Computed values

rVV10 gives Be [P42/mnm] an electronic density of states near the Fermi level (within about 0.2 eV) of 0.090 states/eV per atom and an energy relative to bcc of -44.12 meV per atom.
PBEsol gives TaNb3N4 [P-6m2] an electronic density of states near the Fermi level (within about 0.2 eV) of 0.193 states/eV per atom.
r2SCAN gives cubic KLaPbNbO6 [F-43m] (at 2.5 GPa) (remark: doubtful: the average over energy may be far from the value at the Fermi level itself, and can even change the other way) an electronic density of states near the Fermi level (within about 0.2 eV) of 0.182 states/eV per atom.
PBE+D3(BJ) predicts that monoclinic TaPtS4 [P2/m] has an electronic density of states near the Fermi level (within about 0.2 eV) of 0.578 states/eV per atom.
PBE gives YGaSn [P-62m] an electronic density of states near the Fermi level (within about 0.2 eV) of 0.445 states/eV per atom.
PBEsol gives monoclinic Hf5C3Si2 [C2/m] (at 3 GPa) an electronic density of states near the Fermi level (within about 0.2 eV) of 0.253 states/eV per atom.
r2SCAN predicts that FeCo7 [Pmm2] has an electronic density of states near the Fermi level (within about 0.2 eV) of 0.905 states/eV per atom, a spin polarization P close to the Fermi level of -71.34 % and a maximum local spin moment of 2.832 μB.
WC predicts that Ag [Fm-3m] has an electronic density of states near the Fermi level (within about 0.2 eV) of 0.263 states/eV per atom and a Fermi-surface average of v_F of 14.21 10⁵ m/s.
PBE predicts that tetragonal Co2HfSi2 [I4/mmm] has an electronic density of states near the Fermi level (within about 0.2 eV) of 0.525 states/eV per atom.
LDA predicts that tetragonal ZrNb2N3 [I4/mmm] (on the lattice of TiNb2N3) has an electronic density of states near the Fermi level (within about 0.2 eV) of 0.401 states/eV per atom.
r2SCAN gives Pb2AuTaO6 [Fm-3m] an electronic density of states near the Fermi level (within about 0.2 eV) of 0.259 states/eV per atom.
RPBE+D3 gives InGaBi2 [R3m] an electronic density of states near the Fermi level (within about 0.2 eV) of 0.128 states/eV per atom.
LAK gives rhombohedral RhPt [R-3m] an electronic density of states near the Fermi level (within about 0.2 eV) of 1.587 states/eV per atom and a Fermi-surface average of v_F of 4.503 10⁵ m/s.
r2SCAN predicts that hexagonal CdGa2SnO6 [P-6m2] has an electronic density of states near the Fermi level (within about 0.2 eV) of 0.096 states/eV per atom.
PBE predicts that tetragonal Nb2S5 [I4/mmm] (at 4 GPa) has an electronic density of states near the Fermi level (within about 0.2 eV) of 0.399 states/eV per atom.
PBE gives AlCu [R-3m] (on the lattice of PtCu) an electronic density of states near the Fermi level (within about 0.2 eV) of 0.339 states/eV per atom.